Relaxed structures from a DFT study of the gas-phase oxidative addition Mo(C6H6)(CO)2 + CH3CH2I → Mo(C2H5)(C6H6)I(CO)2

They can include metastable forms and fragments. Learned potentials proposed many of the starting structures.

A free molecule (10 C, 11 H, 1 I, 1 Mo and 2 O atoms, singlet), relaxed in ωB97X-D3(BJ):
25
pbc="F F F"
Mo 0.244 -0.665 0.399
C -0.291 -0.346 -1.812
H 0.569 0.159 -2.281
H -0.344 -1.332 -2.299
C -1.576 0.41 -2.154
H -1.744 0.423 -3.246
H -1.556 1.464 -1.832
H -2.468 -0.049 -1.7
C 1.691 1.133 0.384
H 2.55 1.285 -0.272
C 0.434 1.648 0.035
H 0.318 2.161 -0.921
C -0.72 1.347 0.802
H -1.703 1.679 0.472
C -0.558 0.722 2.083
H -1.418 0.552 2.731
C 0.727 0.344 2.497
H 0.844 -0.177 3.448
C 1.838 0.423 1.62
H 2.805 0.024 1.923
C 1.475 -1.856 -0.651
O 2.198 -2.481 -1.275
C -1.438 -1.72 0.083
O -2.412 -2.279 -0.12
I 0.534 -2.867 2.085

The reactants' complex (10 C, 11 H, 1 I, 1 Mo and 2 O atoms, singlet), relaxed in ωB97X-D3(BJ):
25
pbc="F F F"
Mo 0.044 0.482 0.365
C -0.802 1.701 2.141
H -1.846 1.959 2.326
C -0.013 2.518 1.269
H -0.434 3.424 0.834
C 1.347 2.166 1.019
H 1.964 2.799 0.381
C 1.911 1.008 1.643
H 2.949 0.736 1.443
C 1.1 0.154 2.403
H 1.509 -0.772 2.809
C -0.277 0.506 2.657
H -0.903 -0.147 3.267
C 1.099 0.306 -1.289
O 1.745 0.235 -2.247
C -1.485 0.96 -0.782
O -2.379 1.301 -1.431
C -1.118 -2.108 -2.738
H -2.18 -2.338 -2.563
H -0.991 -1.017 -2.697
H -0.852 -2.443 -3.754
C -0.225 -2.801 -1.729
H -0.363 -3.89 -1.711
H 0.837 -2.573 -1.881
I -0.636 -2.166 0.266
